| Formula | Space group | Case | Method | Result |
|---|---|---|---|---|
| TiCoCu2 | P4mm | at 1.5 GPa | PBEsol | dilatation ΔV/V -0.845 % |
| TiW | Cmmm | +2% biaxial strain in the (010) plane | EAM (force field) | lowest zone-center optical phonon frequency (negative if imaginary) 102.1 cm⁻¹ |
| Pb₂Fe₂LaCe | P4mm, no. 99 | - | PET-OMat-S (machine-learned potential) | elastic modulus C44 4.61 GPa |
| H₂ZnO₂ | - | two-dimensional crystal, biaxially strained in plane by +0.5% | PBEsol | E_vac − E_CBM 1.53 eV |